compound; space group; system; theory; phonon-limited in-plane resistivity ρab at 300 K [μΩ·cm]; phonon-induced electrical resistivity in the c direction at 300 K [μΩ·cm]; λ; electronic mean free path at T = 300 K [nm]
hexagonal ZrNbAlC; P6_3mc, No. 186; -; r²SCAN; 20.87; 23.97; 0.274; 9.847
tetragonal MoCuAl4; I4/mmm, No. 139; -; r²SCAN; 10.99; 10.24; 0.174; 24.19
Hf2Ru; I4/mmm; -; GGA-PBEsol; 18.45; 47.12; 0.434; 4.863
hexagonal CaMg6Sc; P-6m2, No. 187; using the CaMg6Y cell parameters; r²SCAN; 18.37; 20.49; 0.270; 8.597